{"formula": "La3Cu4In2", "sg": "No. 12", "xc": "r2SCAN", "ε2^inter(0.5 eV)": 76, "ε2^inter(0.75 eV)": 49, "ε2^inter(1 eV)": 34, "ε2^inter(1.25 eV)": 28, "ε2^inter(1.5 eV)": 24, "ε2^inter(2 eV)": 17}
{"formula": "TmNiAl2", "sg": "No. 63", "xc": "r2SCAN", "ε2^inter(0.5 eV)": 38, "ε2^inter(0.75 eV)": 28, "ε2^inter(1 eV)": 17, "ε2^inter(1.25 eV)": 26, "ε2^inter(1.5 eV)": 33, "ε2^inter(2 eV)": 20}